Formula & Space group & Method & Remark & Result \\
\hline
CuAgGa2Br8 & C2 & r2SCAN & - & average nearest-neighbor distance around Cu (CN = 4) 2.452 Å; average nearest-neighbor distance around Ag (CN = 4) 2.697 Å \\
monoclinic copper diselenite & C2/c, #15 & r2SCAN+D3(BJ) & not the ground state & average nearest-neighbor distance around Cu (CN = 4) 1.934 Å \\